Computed values

At the GGA-PBE level, the (010) surface of YSc2N3 (space group Immm) (4.7 Å film) shows an E_vac − E_VBM of 3.1 eV.
At the GGA-PBEsol level, neutral Li at an interstitial site in AlGaMgO₄ (aluminum gallium magnesium oxide) (space group R3m) (28-atom supercell, referenced to the pure elements) shows a formation energy of 1.3 eV.
At the PBE+D3(BJ) level, a 2D form of BiSb₃Se₂Te₄ (space group Cm) (number of layers: 2) shows an energy of cleavage of 0.4 J/m^2.
At the PBE+D3(BJ) level, a 2D form of LiCuHf₂Se₅ (lithium copper hafnium selenide) (space group Cmcm) (1 layer thick) shows an energy of cleavage of 0.5 J/m^2.
According to PET-OMAD-S (machine-learned potential), Y₂ScAlN₄ (yttrium scandium aluminum nitride) (space group R3m) (remark: without LO-TO splitting) has an ω_max(Γ) of 647 cm⁻¹.
At the GGA-PBE level, a (101̄0)-oriented surface of AlN (aluminum nitride) (8.1 Å thick film) shows an avg. NN distance rNN of 1.836 Å, a height difference between the highest and lowest nuclei in the film of 6.253 Å and a closest atom–atom distance of 1.780 Å.
At the SCAN level, the (001) surface of rock-salt RbBr (space group Fm-3m) (17.0 Å film) shows an electron affinity (EA) of 1.2 eV.
At the GGA-PBEsol level, the (110) surface of GdYN2 (space group P4/mmm) (4.9 Å film) shows an electron work function of 2.5 eV.
According to DFT-LDA, substitutional Si on the As site (site 5 of 5) in Al₄Ga₂PAs₅ (space group P3m1) (1 of 15 replaced) has an energy of substitution of 2.0 eV.
According to GGA-PBE, chalcopyrite GaAgS₂ (space group I4̄2d) has a unit-cell edge length a of 5.784 Å, a length of lattice vector c of 10.68 Å, a ρ of 4.492 g/cm3, an avg. NN distance rNN of 2.390 Å and a closest atom–atom distance of 2.332 Å. In experiments on GaAgS2 (I-42d), a = 5.755, c = 10.28 Å (chalcopyrite, 298 K) and the density is 4.7 g/cm³.
At the PBE+D3(BJ) level, a 2D form of SbNbSe₄ (space group P2/m) (1 layer thick) shows an E_f of -0.4 eV/atom.
According to AM05, GaIn₅As₂P₄ (space group P1) has an orientationally averaged effective hole mass (harmonic average) of 0.096 m0.
At the HSE06@PBE level, a (010)-oriented SnGeO₄ surface (space group Cmmm) (6.6 Å thick film) shows a theoretical energy gap of 2.7 eV.
According to HSE, the (110) surface of AlSb (space group F-43m) (4.4 Å film) has an E_vac − E_VBM of 5.6 eV. Experimentally, the (110) surface of AlSb (F-43m) has an ionisation energy of 5.15 eV (single crystal, (110) face, photoelectric threshold).
According to HSE, a (101̄0)-oriented hexagonal Li₃P surface (space group P6₃/mmc) (3.6 Å thick film) has an electron affinity (EA) of 2.0 eV.
According to GGA-PBE, AgCuAu2Sn2 (space group Immm) has an electronic density of states near the Fermi level (within about 0.2 eV) of 0.353 states/eV per atom.